Calculated properties

Formula	Theory	Remark	Minimum energy thermochemically required for the reaction at 0 K [eV]
gas-phase ion-pair formation e⁻ + Ti(SiH3)(NMe2)3 → Ti(NMe2)3⁺ + SiH3⁻ + e⁻	PBE0-D3(BJ)//ωB97X-D3(BJ)	not checked against measurements	6.71
the gas-phase dissociative ionization e⁻ + BCl2(OSiMe3) → BCl(OSiMe3)⁺ + Cl + 2 e⁻	CCSD(T)//ωB97X-D3(BJ)	not checked against measurements	11.06
the gas-phase dissociative ionization e⁻ + WCl5(NiPr2) → WCl4(NiPr2)⁺ + Cl + 2 e⁻	r2SCAN-D4//ωB97X-D3(BJ)	not checked against measurements	9.42
gas-phase dissociative ionization e⁻ + Ti(NMe2)3(SMe) → Ti(NMe2)3 + SMe⁺ (rearranged) + 2 e⁻	PBE0-D3(BJ)//ωB97X-D3(BJ)	not checked against measurements	11.32